In5Te6 [C2/m] | r2SCAN+rVV10 | ρλ along the worst axis 30.5 ×10⁻¹⁶ Ω m²
GaMn2Ti3 [P4/mmm] | r2SCAN | ρλ along the worst axis 53.5 ×10⁻¹⁶ Ω m²
NiTb2As2 [P6_3/mmc] | r2SCAN | ρλ along the worst axis 73.1 ×10⁻¹⁶ Ω m²
La3Zn4Ga2 [C2/m] | r2SCAN | ρλ along the worst axis 30.6 ×10⁻¹⁶ Ω m² | degree of transport spin polarisation 26 %
In3Pd2IrMg3 [P-62m] | r2SCAN | ρλ along the worst axis 16.2 ×10⁻¹⁶ Ω m²
Ga5Sr3 [Cmcm] | r2SCAN | ρλ along the worst axis 72.2 ×10⁻¹⁶ Ω m²
Zn6PdRh [P4/mmm] | r2SCAN | ρλ along the worst axis 9.22 ×10⁻¹⁶ Ω m²
Zn3Ta4Y2C3 [C2/c] | r2SCAN | ρλ along the worst axis 35.9 ×10⁻¹⁶ Ω m²
CoNi5Rh4 [C2/m] | r2SCAN | ρλ along the worst axis 10.8 ×10⁻¹⁶ Ω m² | degree of transport spin polarisation 34 %
SnGa3Ni4Y2 [P-4m2] | r2SCAN | ρλ along the worst axis 20.2 ×10⁻¹⁶ Ω m² | degree of transport spin polarisation 13 %
BaPtAl3 [I4mm] | r2SCAN | ρλ along the worst axis 21.4 ×10⁻¹⁶ Ω m²
AlNi2Y [Pmma] | r2SCAN | ρλ along the worst axis 18.4 ×10⁻¹⁶ Ω m²
NiSiAsP2 [Cm] | r2SCAN | ρλ along the worst axis 22.6 ×10⁻¹⁶ Ω m²
AlAuCu4 [C2/m] | r2SCAN | ρλ along the worst axis 8.63 ×10⁻¹⁶ Ω m²
RhNi3B2 [C2/m] | r2SCAN | ρλ along the worst axis 15.2 ×10⁻¹⁶ Ω m²
Co3Cr3B8 [Pmm2] | r2SCAN | ρλ along the worst axis 50.2 ×10⁻¹⁶ Ω m² | degree of transport spin polarisation 2 %